Simulation summary

rutile SnO2 [P42/mnm], Mg on Sn's site, charge +1, spin 3/2, about Cs symmetry, nucleus: Sn with 6 O at 2.02 to 2.08 Å, 4.26 Å from the atom with the most spin, mean of 2 alike; HSE06 hybrid DFT (remark: a lower, rearranged state exists; the ground state is unsure; the isotropic part lacks core polarization); tin-119 hyperfine tensor eigenvalue with the smallest absolute value 7.27 MHz; principal ¹¹⁹Sn hyperfine coupling constant of intermediate magnitude 7.59 MHz; largest-magnitude principal value of the ¹¹⁹Sn hyperfine tensor 7.87 MHz